First-principles data

RPBE//r²SCAN+rVV10 gives the reaction Ga* + F* + Hhfac(g) → Ga(hfac)* + HF(g) at a top Ga atom (originally bonded to 3 F and 2 O) on fluorinated β-Ga2O3(010) with 11.6×10¹⁴ F/cm² (1.37 nm² cell) (remark: not checked against measurements; a state may be metastable; the surface is metastable, as it has a lower form) a reaction energy of the ligand's uptake of 0.51 eV.

rev-vdW-DF2//r²SCAN+rVV10 gives the reaction Al* + F* + Hacac(g) → Al(acac)* + HF(g) at a top Al atom (originally bonded to 3 O and 3 F) on fluorinated α-phase Al2O3(0001) with 15.3 F per square nanometre (1.37 nm² cell) (remark: not checked against measurements) a reaction energy of the ligand's uptake of 1.62 eV.

rev-vdW-DF2//r²SCAN+rVV10 predicts that the reaction Zr* + F* + HBr(g) → ZrBr* + HF(g) at a top Zr atom (originally bonded to 6 F) on (-111) surface of β-ZrF4 (1.80 nm² cell) (remark: not checked against measurements) has a reaction energy of the ligand's uptake of 0.30 eV.

HSE06-D3(BJ)//r²SCAN+rVV10 gives the reaction Zn(HCOO)* + F* + HCOOH(g) → Zn(HCOO)2* + HF(g) at a top Zn atom (originally bonded to 5 F) on ZnF2(110) (1.65 nm² cell) (remark: not checked against measurements; a state may be metastable) a reaction energy of the ligand's uptake of -0.06 eV.

r²SCAN+rVV10 gives the reaction Co(PF3)2* + PF3(g) → Co(PF3)3* at the added Co atom (originally bonded to 3 Co) on adatom on Co(0001) (1.31 nm² cell) (remark: not checked against measurements; a state may be metastable) a reaction energy of the ligand's uptake of -1.95 eV.

ωB97M-V//r²SCAN+rVV10 gives the reaction Ti(Me2amd)* + H(Me2amd)(g) → Ti(Me2amd)2* + H* (on O) (Me2amd = N,N'-dimethylacetamidinate) at a top Ti atom (originally bonded to 5 O) on clean anatase TiO2(101) (1.55 nm² cell) (remark: not checked against measurements; a state may be metastable) a reaction energy of the ligand's uptake of -0.58 eV.

r²SCAN+rVV10 predicts that the reaction ZrH* + F* + SiH4(g) → ZrH2* + SiH3F(g) at a top Zr atom (originally bonded to 6 F) on (100) surface of β-ZrF4 (1.54 nm² cell) (remark: not checked against measurements) has a reaction energy of the ligand's uptake of 1.03 eV.

rev-vdW-DF2//r²SCAN+rVV10 gives the reaction Mn* + PMe3(g) → Mn(PMe3)* at a top Mn atom (originally bonded to 5 Cl) on MnCl2(10-14) (1.58 nm² cell) (remark: not checked against measurements) a reaction energy of the ligand's uptake of -1.17 eV.

ωB97M-V//r²SCAN+rVV10 predicts that the reaction Hf(CH3)3* + F* + CH4(g) → Hf(CH3)4* + HF(g) at a top Hf atom (originally bonded to 5 F and 1 O) on am-HfO2 with 6.7 F per nm² of surface (1.19 nm² cell) (remark: not checked against measurements; a state may be metastable; one patch of a glass that a learned potential made; the surface is metastable, as it has a lower form) has a reaction energy of the ligand's uptake of 3.27 eV.

HSE06-D3(BJ)//r²SCAN+rVV10 predicts that the reaction AlI2* + F* + HI(g) → AlI3* + HF(g) at a top Al atom (originally bonded to 5 F) on amorphous AlF3 (a-AlF3) (1.39 nm² cell) (remark: not checked against measurements; a state may be metastable; one site of one small amorphous model) has a reaction energy of the ligand's uptake of 1.16 eV.

r²SCAN+rVV10 predicts that the reaction Li* + PMe3(g) → Li(PMe3)* at a top Li atom (originally bonded to 5 F) on LiF(100) (1.18 nm² cell) (remark: not checked against measurements) has a reaction energy of the ligand's uptake of -0.43 eV.

r²SCAN+rVV10 predicts that the reaction Si* + F* + NH3(g) → Si(NH2)* + HF(g) at a top Si atom (originally bonded to 3 O and 1 F) on α-cristobalite SiO2(101) with 4.9 F per nm² (1.63 nm² cell) (remark: not checked against measurements) has a reaction energy of the ligand's uptake of 0.78 eV.